Within HSE06 on r²SCAN geometries, an O atom (bonded to 2 Ga and 1 Zn; 3.94 Å from the defect) at an O vacancy holding one H (charge +1; as H on metal; the missing O was bonded to 2 In, 1 Ga and 1 Zn; nearest metals Ga at 1.8 Å, In at 2.2 Å, In at 2.3 Å, Zn at 2.4 Å and In at 3.6 Å) in amorphous InGaZnO4 (cooled at 270 K/ps) (remark: such values missed their lab check; a learned potential made the glass) is found to have a ¹⁷O quadrupolar coupling constant C_Q of 5.94 MHz.